Calculated properties

DFT-LDA run on LiInTe₂ (space group P3m1, no. 156) (remark: doubtful) finished: elastic constant C44 = 5.96 GPa, ν_H = 0.364, longitudinal acoustic velocity (polycrystalline average) = 2.759 km/s, speed of sound (shear waves, polycrystal) = 1.277 km/s, Debye temperature from elastic constants = 136.3 K